## Sc2Au3In (P-3m1), neutral Sc-on-In antisite, 36-atom cell
vdW-DF3-opt2 results
density of states within about 0.4 eV of the Fermi level: 0.562 states/eV per atom